Crystal  Case  Theory  Remark  Binding energy relative to the solute's most stable bulk W site, negative when bound [eV]
interstitial carbon at the asymmetric Σ27 grain boundary (1 -4 1)/(-11 -4 5) in body-centred cubic tungsten (35.4° misorientation)  site at rank 11 of 77 in descending stability according to a machine-learned interatomic potential, solute atoms per area 0.78 nm⁻²  DFT (r2SCAN)  not checked against measurements  -2.40